r²SCAN predicts that interstitial C at the coincidence interface of B20 CoSi(001) with Ti(0001) (lowest-energy interstitial configuration, solute areal density 1/(1.15 nm²), 6-to-15 surface-cell match at 0° rotation, Ti strained 3.4% and -0.5% to fit) (remark: not checked against measurements; an idealized interface, with no sites tried inside the Ti; the partner has distorted; the host has moments that may be an artifact; the interface was relaxed in a higher electronic state) has an energy change on segregation from an interstitial site in bulk CoSi (negative if energetically favourable) of -5.52 eV.

r²SCAN gives oxygen interstitial (O_i) in a-In-Ga-Zn-O with In:Ga:Zn = 2:1:2 (peroxide dumbbell when relaxed at charge 0, O–Zn 1.99/1.99 Å at one end, O–Zn 1.96 Å and O–In 2.24 Å at the other) (remark: a learned potential made the glass; not checked against measurements, and a related check on crystals missed; a single hole may be bound too weakly; one site in one model; a lower form of another sort isn't counted) a trap depth Ec − Et (-1/0) of 0.01 eV, a trap depth Ec − Et (-2/-1) of 0.94 eV, an acceptor ionization energy (-1/0) of 1.25 eV and a trap level Et − Ev (-2/-1) of 0.31 eV.

r²SCAN gives the bound N–vacancy pair, with the vacancy on the Ir site, in AlIr in Pm3̄m (N coordinated by 4 Al and 1 Ir, vacancy formation energy included, N from NH₃ releasing H₂, removed Ir referenced to elemental Ir) (remark: not checked against measurements; the real crystal is probably full of vacancies, unlike this ideal one) a dissolution energy neglecting zero-point vibrations of 2.52 eV and a solution energy E_sol including zero-point energy of 2.10 eV.

r2SCAN+rVV10 gives the etch step CH3F(g) → CH3 (on 1 N) + F (on 1 Al) (CH3F breaking its C-F bond) on bare AlN(10-10) (0.93 nm² cell) a zero-point contribution to the activation barrier measured from the adsorbed reactant of -0.07 eV, a ZPE correction to ETS (referenced to the separated reactants) of -0.04 eV, a ZPE correction to the reactant adsorption energy of 0.04 eV and a ZPE correction to ΔE_rxn (product relative to separated reactants) of 0.04 eV.

rev-vdW-DF2//r2SCAN+rVV10 gives clean monoclinic ZrO₂(1̄11) substrate after HfCl₄ adsorption (molecular adsorbate, areal density 0.75 nm⁻²) (remark: not checked against measurements; partly dissociated, with a bond stretched by over 18%) an adsorption energy, negative when adsorption is favourable of -2.88 eV.

CCSD(T)//ωB97X-D3(BJ) gives the I-loss channel forming GaH⁻ in DEA to gaseous GaHI (remark: not checked against measurements) a thermodynamic energy threshold E_thr at 0 K of 1.49 eV.

ωB97M-V//ωB97X-D3(BJ) gives gaseous SnEt⁻ (triplet, anion of: ethyltin) (remark: the singlet is spin-contaminated, so the true gap is probably about twice this) an electronic energy of the singlet state with respect to the triplet state of 0.17 eV.

r²SCAN gives Bi-doped Pbcn Hf₀.₅Zr₀.₅O₂ (12.5 cat.% Bi) with compensating O vacancies on 3.12% of O sites (zero stress, one Hf₁₄Zr₁₄Bi₄O₆₂ special quasirandom structure (SQS)) (remark: not checked against measurements) a calculated bandgap (counting any defect levels) of 3.23 eV.

r2SCAN on HSE06 geometries gives Cr on Si's site in 4H-SiC in P63mc (4H polytype, charge 0, spin 1, on the quasi-cubic site of Si, about C3v symmetry, nucleus: Si with 4 C at 1.88 to 1.89 Å, 5.07 Å from the atom with the most spin) (remark: the isotropic part lacks core polarization) a ²⁹Si isotropic hyperfine coupling constant of 0.79 MHz and a ²⁹Si anisotropic hyperfine parameter b (with A∥ = a + 2b) of -0.08 MHz.

B2GP-PLYP-D3(BJ)//ωB97X-D3(BJ) predicts that electron-impact ion-pair formation from gas-phase AlCl₂(SH) yielding AlCl₂⁺ and SH⁻ (remark: not checked against measurements) has a thermodynamic energy threshold E_thr at 0 K of 9.56 eV.

harmonic transition-state theory on RPBE//rev-vdW-DF2 gives the elementary step IrF* → Ir* + F* on Ir(211) in the presence of 16.4 preadsorbed B* per nm² (lateral cell area: 1.09 nm²) (remark: the surface itself rearranges; an adsorbed state may be short-lived; the saddle has no imaginary mode on a rigid slab) a log₁₀(k_−1/s⁻¹), reverse step, per site with θ = 1 for each reacting adsorbate, T = 300 °C of -1.7.

r2SCAN+rVV10 gives Cr(CO)₆ adsorbed on H-terminated Si(111), with one H on each top Si atom (molecular adsorbate, areal density 0.87 nm⁻²) a distortion energy of the surface on adsorption of 0.00 eV, an adsorbate distortion energy of 0.00 eV, a ΔE_int of the deformed adsorbate and slab of -0.27 eV and a nonlocal dispersion contribution to the adsorption energy of -0.25 eV.